Calculated properties

Task: estimate the r²SCAN result for Pt3Sn4 (C2/m, No. 12).
Answer: formation energy from the elements -0.47 eV atom⁻¹

Q: What does r2SCAN+rVV10 give for Tl2SbCl5 (C2, No. 5)?
A: The average net Bader charge per Tl atom is 0.77 e, the average net Bader charge per Sb atom is 1.68 e and the average net Bader charge per Cl atom is -0.64 e.

Q: What does HSE give for EuIrAgH6 (F-43m)?
A: The theoretical Eg^dir is 1.74 eV.

Task: estimate the r²SCAN result for AlCr2VS6 (R3, No. 146).
Answer: mean atomic volume 17.3 Å3/atom